Computed values

C₅Ta₄Zr (space group I4/mmm), W dopant on a Ta site (W_Ta) (site 2 of 2), 1 out of 20 by GGA-PBEsol -> electronic DOS in a window of about ±0.4 eV centered on the Fermi energy 0.302 states/eV per atom